Task: estimate the r²SCAN result for the (011̄2) surface plane of B5 Cr2 [P3̄m1, trigonal].
Answer: surface energy per unit area 2.51 J m-2

Q: What does r²SCAN give for the (001) surface of BaReOsB2 [I-4m2]?
A: The surface energy per unit area is 0.78 J m-2.

Q: What does r²SCAN give for the (02-21) surface of AgTaO3 [R-3c]?
A: The surface energy per unit area is 0.99 J m-2.

Task: estimate the r²SCAN result for the (107) surface plane of Bi2 Ca1 F10 Sr6 [I4/mmm, tetragonal].
Answer: surface energy per unit area 0.53 J m-2

Task: estimate the PBEsol result for the (012) surface of Ni2InP [Pmmn] (no spin).
Answer: surface energy per unit area 1.21 J m-2

Task: estimate the r²SCAN+rVV10 result for the (010) surface of YWB4 [Pbam].
Answer: surface energy per unit area 3.00 J m-2

Q: What does r²SCAN+rVV10 give for the (1-10) surface of (C2H6)(CH4)(HCl)2(PBrF2) [P1] (remark: perhaps lowered by a distortion)?
A: The surface energy per unit area is 0.09 J m-2.

Q: What does r²SCAN give for the (110) surface of LiBaH3 [Pm-3m]?
A: The surface energy per unit area is 0.65 J m-2.

Q: What does r²SCAN give for the (001) surface plane of Bi1 Cs4 Dy2 Pr1 S8 [C2/m, monoclinic]?
A: The surface energy per unit area is 0.42 J m-2.

Task: estimate the r²SCAN result for the (210) surface plane of Al1 As4 Cd1 Ga1 Si1 [Pc, monoclinic].
Answer: surface energy per unit area 0.62 J m-2

Q: What does r²SCAN give for the (102) surface of NdPdSb2 [P4/nmm]?
A: The surface energy per unit area is 0.77 J m-2.

Task: estimate the r²SCAN+rVV10 result for the (111) surface plane of As2 Ge1 Li2 [Fdd2, orthorhombic].
Answer: surface energy per unit area 0.73 J m-2

Task: estimate the r²SCAN result for the (110) surface plane of Co2 Fe6 Mn1 [C2/m, monoclinic].
Answer: surface energy per unit area 2.56 J m-2

Task: estimate the r²SCAN result for the (112) surface plane of Ir1 Rh3 Sc4 [P4/mmm, tetragonal].
Answer: surface energy per unit area 1.88 J m-2

Task: estimate the r²SCAN result for the (111) surface plane of Ge3 Nb12 Rh1 [Fm3̄, cubic].
Answer: surface energy per unit area 2.24 J m-2

Task: estimate the r²SCAN result for the (001) surface plane of ordered Hf₀.₆Ti₀.₄NbO₃N [P2₁, monoclinic].
Answer: surface energy per unit area 1.42 J m-2